vdW-DF-cx run on H4TeY2 (R-3m, No. 166) finished: Debye temperature from elastic constants = 452.6 K